1. CuIn$_{2}$Sn$_{2}$ (P4bm): DFT (r2SCAN) ρ 7.50 g/cm^3, energy relative to competing phases 83 meV atom⁻¹, cohesive energy (E$_{coh}$) 3.01 eV atom⁻¹, DOS at the Fermi level 0.46 per eV per atom
2. HgLi$_{2}$Se$_{4}$Sn (Pmn2$_{1}$): r2SCAN+rVV10 volume per atom 25.9 Å³/atom